| Formula | Space group | System | Functional | Remark | Result |
|---|---|---|---|---|---|
| monoclinic ZrO2 | P21/c | Ca on Zr's site, charge -1, spin 1/2, about C1 symmetry, nucleus: Zr with 7 O at 2.03 to 2.31 Å, 4.55 Å from the atom with the most spin | HSE06 | this charge is never the stable one | quadrupole interaction constant eQV_zz/h for zirconium-91 -24.6 MHz; asymmetry of the EFG tensor 0.26; spin density integrated over the atom's Voronoi cell 0.000 electrons |
| ordered Hf₀.₅Zr₀.₅O₂ | Pc, no. 7 | Y substitutional on Zr paired with a C substitutional on O (Y_Zr–C_O), polar orthorhombic phase, Hf and Zr in alternate (001) planes, charge +2, spin 1/2, on the O site with 2 Hf and 2 Zr at a mean 2.19 Å, about C1 symmetry, nucleus: Zr with 6 O at 2.06 to 2.19 Å and 1 C at 2.34 Å, 2.34 Å from the atom with the most spin | PBEsol on HSE06 geometries | - | quadrupole interaction constant eQV_zz/h for zirconium-91 25.4 MHz; spin density integrated over the atom's Voronoi cell 0.078 electrons |